[DFT-PBE] C15 TaCo2, non-spin-polarized: ρ = 13.07 g/cc, cohesive energy (E_coh) = 6.28 eV/atom, DOS at EF = 1.87 per eV per atom [lab value: TaCo2 (α, MgZn2 type, P63/mmc): density 12.73 g/cm³ (X-ray density, X-ray diffraction)]
[DFT-PBE] Dy2MgSn2 (P4/mbm): ρ = 7.36 g/cc, formation energy ΔEcp relative to the most competing phases = 14 meV/atom, DOS at EF = 0.37 per eV per atom
[DFT-r2SCAN] Ba1 O3 Re1 (Pm-3m, cubic): ρ = 9.33 g/cc, formation energy ΔEcp relative to the most competing phases = 29 meV/atom, cohesive energy (E_coh) = 5.89 eV/atom
[DFT-r2SCAN] Ag1 Cu1 Sb4 Y2 (I-42m, tetragonal), non-spin-polarized: ρ = 7.09 g/cc, cohesive energy (E_coh) = 3.74 eV/atom, DOS at EF = 0.265 per eV per atom
[DFT-r2SCAN] rutile CrO2 (P42/mnm): ρ = 4.94 g/cc, cohesive energy (E_coh) = 5.24 eV/atom, DOS at EF = 0.14 per eV per atom [lab value: density 4.89 g/cm³ (tetragonal, 298 K), cohesive energy 5.16 eV per atom]
[DFT-r2SCAN] Na2PdH2 (I4/mmm): ρ = 3.69 g/cc, formation energy ΔEcp relative to the most competing phases = -38 meV/atom, cohesive energy (E_coh) = 2.51 eV/atom, DOS at EF = 0.07 per eV per atom
[DFT-r2SCAN] Al1 As3 Mg1 Rb1 Ru4 (I4/mmm, tetragonal): ρ = 6.35 g/cc, formation energy ΔEcp relative to the most competing phases = 126 meV/atom, cohesive energy (E_coh) = 4.40 eV/atom, DOS at EF = 0.38 per eV per atom
[r2SCAN+rVV10] Br1 Cl5 Cr2 (Cm, monoclinic): ρ = 3.27 g/cc, formation energy ΔEcp relative to the most competing phases = 2 meV/atom, cohesive energy (E_coh) = 3.45 eV/atom
[DFT-r2SCAN] Al1 I1 S1 (P2/c, monoclinic): ρ = 2.87 g/cc, formation energy ΔEcp relative to the most competing phases = 30 meV/atom, cohesive energy (E_coh) = 3.63 eV/atom
[DFT-r2SCAN] Al1 Ca2 O6 Sb1 (P21/c, monoclinic): ρ = 4.90 g/cc, formation energy ΔEcp relative to the most competing phases = -12 meV/atom, cohesive energy (E_coh) = 5.53 eV/atom
[DFT-r2SCAN] Be1 C1 O3 (P212121, orthorhombic): ρ = 2.26 g/cc, formation energy ΔEcp relative to the most competing phases = 31 meV/atom, cohesive energy (E_coh) = 6.02 eV/atom
[DFT-r2SCAN] Ni3 S2 Tl2 (R-3m, rhombohedral): ρ = 8.93 g/cc, formation energy ΔEcp relative to the most competing phases = 0 meV/atom, cohesive energy (E_coh) = 3.77 eV/atom, DOS at EF = 0.55 per eV per atom
[r2SCAN+U] As2 Ba2 O9 V1 (P21, monoclinic): ρ = 4.88 g/cc, formation energy ΔEcp relative to the most competing phases = -8 meV/atom
[DFT-PBE] Pa2 Sb3 U2 (P-4m2, tetragonal): ρ = 10.77 g/cc, formation energy ΔEcp relative to the most competing phases = 423 meV/atom, cohesive energy (E_coh) = 4.89 eV/atom, DOS at EF = 2.65 per eV per atom
[r2SCAN+rVV10] CuAlS2 (P3m1): ρ = 3.95 g/cc, cohesive energy (E_coh) = 4.35 eV/atom [lab value: CuAlS2 (I-42d): density 3.45 g/cm³]
[r2SCAN+U] LaCrIrO6 (P312): ρ = 6.73 g/cc
[DFT-r2SCAN] melilite Sr2CoGe2O7: ρ = 4.59 g/cc, formation energy ΔEcp relative to the most competing phases = 9 meV/atom, cohesive energy (E_coh) = 5.29 eV/atom
[DFT-r2SCAN] Ba4 Co1 O1 S4 (P4/nmm, tetragonal): ρ = 4.54 g/cc, formation energy ΔEcp relative to the most competing phases = 111 meV/atom, cohesive energy (E_coh) = 4.83 eV/atom
[DFT-r2SCAN] Al4 Ge2 W3 (C2, monoclinic): ρ = 9.90 g/cc, formation energy ΔEcp relative to the most competing phases = 36 meV/atom, cohesive energy (E_coh) = 5.20 eV/atom, DOS at EF = 0.27 per eV per atom
[DFT-r2SCAN] Fe1 Ge1 Ni1 (F-43m, cubic): ρ = 7.31 g/cc, formation energy ΔEcp relative to the most competing phases = 101 meV/atom, cohesive energy (E_coh) = 4.48 eV/atom, DOS at EF = 0.35 per eV per atom
[r2SCAN+D4] H3PO2Cl (P1): ρ = 1.87 g/cc
[DFT-PBE] Au8 Dy3 In5 (Pm-3m, cubic): ρ = 12.71 g/cc, formation energy ΔEcp relative to the most competing phases = 46 meV/atom, DOS at EF = 0.48 per eV per atom
[DFT-PBE] Mg1 O4 Rb2 Si1 (Pc, monoclinic): ρ = 3.59 g/cc, formation energy ΔEcp relative to the most competing phases = -17 meV/atom, cohesive energy (E_coh) = 4.91 eV/atom
[r2SCAN+U] La2NiScO6 (P21/c): ρ = 6.41 g/cc, formation energy ΔEcp relative to the most competing phases = 39 meV/atom
[r2SCAN+rVV10] Ge1 I2 Sb1 (R-3m, rhombohedral): ρ = 5.32 g/cc, formation energy ΔEcp relative to the most competing phases = 31 meV/atom, cohesive energy (E_coh) = 2.66 eV/atom
[DFT-r2SCAN] Cu3 P2 Rb3 (R-3m, rhombohedral): ρ = 4.11 g/cc, formation energy ΔEcp relative to the most competing phases = -49 meV/atom, cohesive energy (E_coh) = 2.97 eV/atom
[DFT-r2SCAN] K2 O4 W1 (P-3m1, trigonal): ρ = 4.07 g/cc, formation energy ΔEcp relative to the most competing phases = 31 meV/atom, cohesive energy (E_coh) = 5.35 eV/atom [lab value: K2 O4 W1 (monoclinic, C2/m): density 4.208 g/cm³]
[DFT-r2SCAN] In3 U1 (Pm-3m, cubic), non-spin-polarized: ρ = 10.06 g/cc, cohesive energy (E_coh) = 3.17 eV/atom, DOS at EF = 2.11 per eV per atom
[DFT-r2SCAN] Ir1 Sm1 Sr1 (Pnma, orthorhombic): ρ = 8.58 g/cc, formation energy ΔEcp relative to the most competing phases = 32 meV/atom, DOS at EF = 0.32 per eV per atom
[DFT-r2SCAN] I1 Ir1 Th1 (P4/nmm, tetragonal): ρ = 9.97 g/cc, formation energy ΔEcp relative to the most competing phases = 72 meV/atom, cohesive energy (E_coh) = 5.88 eV/atom, DOS at EF = 0.45 per eV per atom
[DFT-r2SCAN] Al1 F6 Ga1 Rb2 (Fm-3m, cubic): ρ = 3.95 g/cc, formation energy ΔEcp relative to the most competing phases = 100 meV/atom, cohesive energy (E_coh) = 4.43 eV/atom
[r2SCAN+U] Bi1 Co1 F6 (P-1, triclinic): ρ = 5.42 g/cc, formation energy ΔEcp relative to the most competing phases = 51 meV/atom